## Fe5Pt2Ni3 (P2/m)
PET-OMat-S (machine-learned potential) results
bulk modulus K: 173 GPa

## Pd3Pt3GeSi2 (P-6)
MACE-MPA-0 (machine-learned potential) results
bulk modulus K: 184 GPa

## MgHgSeTe (P3m1)
MACE-MPA-0 (machine-learned potential) results
bulk modulus K: 38 GPa

## W2NiAl5 (P4/mmm)
EAM (force field) results
bulk modulus K: 122 GPa

## WMoSiN (Pmm2)
DFT-PBE results
bulk modulus K: 252 GPa

## In2TeSe (P63mc)
r²SCAN+D3(BJ) results
bulk modulus K: 24 GPa

## Mn5FeSi2 (Amm2)
SevenNet-0 (machine-learned potential) results
remark: doubtful: it relaxed to a cell whose proportions differ from the given one's by over 8%
bulk modulus K: 193 GPa

## half-Heusler YPdBi
DFT-r2SCAN results
bulk modulus K: 86 GPa

## NiO (R-3m)
SevenNet-l3i5 (machine-learned potential) results
bulk modulus K: 159 GPa
experimental value: bulk modulus 173.3 GPa (trigonal, single crystal, 296 K, adiabatic, Hill average, ultrasonic pulse)

## beta-Tl
DFT-PBE results
bulk modulus K: 27 GPa
experimental value: Tl (P63/mmc): bulk modulus 36.6 GPa (piston-cylinder compression)

## CoPd2Pt (Cm)
MACE-MPA-0 (machine-learned potential) results
bulk modulus K: 190 GPa

## LiInS2 (P3m1)
DFT-PBE results
bulk modulus K: 33 GPa

## HgCd3S2Se2 (P3m1)
DFT-PBEsol results
bulk modulus K: 56 GPa

## Fe2P-type BaI2
DFT-r2SCAN results
bulk modulus K: 24 GPa

## Mn3Pt (Pm-3m)
MACE-MPA-0 (machine-learned potential) results
remark: not the ground state
bulk modulus K: 133 GPa
experimental value: bulk modulus 111 GPa

## Y2SnSiO7 (Cm)
MACE-MPA-0 (machine-learned potential) results
bulk modulus K: 98 GPa